Task: estimate the scalar-relativistic LDA result for an isolated pair of neutral Sc and In atoms (lowest electronic state found, head-on collision, by centre-of-mass energy) (remark: not checked against measurements).
Answer: distance of closest approach r_0 at E = 1000 eV 0.601 Å and distance of closest approach r_0 at E = 3000 eV 0.4124 Å

Q: What does scalar-relativistic LDA give for a pair of neutral Mn and Hf atoms in vacuum (lowest electronic state found, head-on collision, by centre-of-mass energy) (remark: not checked against measurements; lacks spin-orbit coupling, which matters here)?
A: The distance of closest approach r_0 at E = 1 eV is 1.536 Å, the distance of closest approach r_0 at E = 3 eV is 1.483 Å, the distance of closest approach r_0 at E = 10 eV is 1.375 Å, the distance of closest approach r_0 at E = 30 eV is 1.227 Å and the distance of closest approach r_0 at E = 100 eV is 1.023 Å.

Q: What does scalar-relativistic r2SCAN give for a pair of neutral Be and In atoms in vacuum (lowest electronic state found, head-on collision, by centre-of-mass energy) (remark: not checked against measurements)?
A: The distance of closest approach r_0 at E = 1000 eV is 0.3658 Å and the distance of closest approach r_0 at E = 3000 eV is 0.2279 Å.

Q: What does scalar-relativistic r2SCAN give for a pair of neutral He and Ar atoms in vacuum (lowest electronic state found, head-on collision, by centre-of-mass energy) (remark: this method missed its lab check on noble gases' repulsion below 80 eV)?
A: The distance of closest approach r_0 at E = 1000 eV is 0.1906 Å and the distance of closest approach r_0 at E = 3000 eV is 0.0963 Å.

Q: What does scalar-relativistic ωB97M-V give for an isolated pair of neutral Be and Pt atoms (lowest electronic state found, head-on collision, by centre-of-mass energy) (remark: not checked against measurements; lacks spin-orbit coupling, which matters here)?
A: The distance of closest approach r_0 at E = 1 eV is 1.426 Å, the distance of closest approach r_0 at E = 3 eV is 1.360 Å, the distance of closest approach r_0 at E = 10 eV is 1.219 Å, the distance of closest approach r_0 at E = 30 eV is 1.034 Å and the distance of closest approach r_0 at E = 100 eV is 0.799 Å.

Q: What does scalar-relativistic ωB97M-V give for a pair of neutral K and Sb atoms in vacuum (lowest electronic state found, head-on collision, by centre-of-mass energy) (remark: not checked against measurements)?
A: The distance of closest approach r_0 at E = 1 eV is 2.346 Å, the distance of closest approach r_0 at E = 3 eV is 2.105 Å, the distance of closest approach r_0 at E = 10 eV is 1.760 Å, the distance of closest approach r_0 at E = 30 eV is 1.461 Å, the distance of closest approach r_0 at E = 100 eV is 1.140 Å and the distance of closest approach r_0 at E = 300 eV is 0.852 Å.

Q: What does scalar-relativistic LDA give for an isolated pair of neutral H and C atoms (lowest electronic state found, head-on collision, by centre-of-mass energy) (remark: not checked against measurements)?
A: The distance of closest approach r_0 at E = 1 eV is 0.738 Å, the distance of closest approach r_0 at E = 3 eV is 0.693 Å, the distance of closest approach r_0 at E = 10 eV is 0.592 Å, the distance of closest approach r_0 at E = 30 eV is 0.4546 Å, the distance of closest approach r_0 at E = 100 eV is 0.2839 Å and the distance of closest approach r_0 at E = 300 eV is 0.1494 Å.

Q: What does scalar-relativistic MP2 give for an isolated pair of neutral He and Tl atoms (lowest electronic state found, head-on collision, by centre-of-mass energy) (remark: not checked against measurements)?
A: The distance of closest approach r_0 at E = 300 eV is 0.4906 Å, the distance of closest approach r_0 at E = 1000 eV is 0.3106 Å and the distance of closest approach r_0 at E = 3000 eV is 0.1883 Å.